Simulation summary

r2SCAN gives Sc at the (10-11)[1-210] symmetric tilt grain boundary of hcp Ru (one solute atom per 0.66 nm²) (remark: not checked against measurements) a surface segregation energy from a substitutional site in bulk Ru, solute left at its as-cleaved site (negative if bound) of -1.37 eV.
r2SCAN gives Co segregated to the coincidence interface between Ru(0001) and TiN(001) (one solute atom per 1.01 nm², matched at 16:11 surface cells, rotated by 4.3°, TiN strained by 3.1% and -0.2%) (remark: not checked against measurements; an idealized interface, with no sites tried inside the TiN) a surface segregation energy, substitutional solute in bulk Ru to the Ru fracture surface, negative if bound of -0.45 eV.